Computed values

Task: estimate the r2SCAN result for rhombohedral Li$_{4}$TaNb$_{3}$O$_{12}$ (R3, #146).
Answer: volume 10.6 Å³ per atom

Q: What does r²SCAN with hybrid band edges give for amorphous Sn$_{0.3}$Si$_{0.7}$O$_{2}$ in contact with 4H-SiC (remark: a learned potential made the glass)?
A: The hole barrier is 3.12 eV.

Task: estimate the r²SCAN+rVV10 with HSE06 band edges result for trigonal CaMg$_{2}$N$_{2}$(10$\bar{1}$1) grown on tetragonal CuGaSe$_{2}$(101).
Answer: valence offset (film less substrate) 0.406 eV and conduction offset (film less substrate) 2.35 eV

Task: estimate the r²SCAN+rVV10 result for cubic AgI(111)B on trigonal PtS$_{2}$(0001).
Answer: work of separation 0.240 J/m², shortest distance across 2.54 Å and interface dipole 0.711 eV

Task: estimate the r²SCAN+rVV10 with HSE06 band edges result for monoclinic GdNbO$_{4}$(010) grown on tetragonal CaO$_{2}$(001) (remark: 4f levels left out).
Answer: valence offset (film less substrate) -1.77 eV and conduction offset (film less substrate) -1.70 eV

Q: What does r²SCAN+rVV10 give for C2/m CuNbO3(110) on F-43m CdTe(100)?
A: The work of separation is 0.661 J/m², the shortest distance across is 2.33 Å and the interface dipole is 0.406 eV.

Q: What does r²SCAN+rVV10 give for cubic Nb$_{3}$Ge(100) on orthorhombic MgSiN$_{2}$(010)?
A: The shortest distance across is 2.07 Å and the interface dipole is 0.170 eV.

Q: What does r²SCAN+rVV10 with HSE06 band edges give for cubic CaF$_{2}$(111) contacted by hexagonal Lu(0001) (remark: this method failed a lab check: a barrier's change between two metals on one substrate)?
A: The electron barrier is 1.97 eV and the hole barrier is 7.52 eV.

Q: What does r2SCAN give for orthorhombic Ba$_{4}$Te$_{2}$I$_{3}$ (Immm, #71)?
A: The density is 4.58 g/cm³, the energy above competing phases is 9 meV/atom, the cohesive energy is 3.82 eV/atom and the states at Fermi level is 0.34 per eV per atom.

Task: estimate the r2SCAN result for orthorhombic La$_{3}$AlO$_{6}$ (Cmc2$_{1}$, #36).
Answer: density 5.76 g/cm³, energy above competing phases 23 meV/atom and cohesive energy 6.87 eV/atom

Q: What does r²SCAN+rVV10 with HSE06 band edges give for tetragonal HfO$_{2}$(100) grown on monoclinic GdNbO$_{4}$(010) (remark: 4f levels left out)?
A: The valence offset (film less substrate) is 0.908 eV and the conduction offset (film less substrate) is 2.03 eV.

Task: estimate the r²SCAN+rVV10 with HSE06 band edges result for Pm-3m Pd3Sn(111) on Fm-3m SrTe(100) (remark: this method failed a lab check: a barrier's change between two metals on one substrate).
Answer: electron barrier 0.822 eV and hole barrier 1.38 eV

Task: estimate the r2SCAN result for PtTc in contact with amorphous Al$_{2}$O$_{3}$ (remark: a learned potential made the glass).
Answer: work function of the parted electrode 4.73 eV and unrelaxed work of separation 1.54 J/m²

Task: estimate the r²SCAN+rVV10 result for cubic Rh(111) on monoclinic TaSb$_{2}$(10$\bar{1}$).
Answer: work of separation 2.57 J/m², shortest distance across 2.45 Å and contact potential 0.323 eV

Q: What does r²SCAN+rVV10 give for tetragonal InGaSb$_{2}$(100) [zincblende (110)] on rhombohedral BaTiO$_{3}$(11$\bar{2}$0), fit 2?
A: The work of separation is 0.606 J/m², the shortest distance across is 1.87 Å and the interface dipole is 0.689 eV.

Task: estimate the r²SCAN+rVV10 result for cubic Ag(110) on orthorhombic PrScO$_{3}$(001) (remark: this method failed a lab check: work of separation).
Answer: work of separation 0.995 J/m²